Computed values

Formula, Case, Functional, Remark, "net reaction energy to the desorbed, separated products [eV]", Energy of reaction to the adsorbed products (desorption not included) [eV], Energy required to desorb the gaseous product [eV]
otherwise clean InAs(110), "reaction PH2* + H* → PH* + H2(g) (elimination from an adsorbed fragment; the group's H leaves with the other site's H, and its P atom bonds to that site) at two bonded surface atoms (In-PH2 and As-H), 1.57 nm² cell", HSE06-D3(BJ)//r2SCAN+rVV10, not checked against measurements; the surface rearranged as it relaxed, 0.89, 0.78, 0.11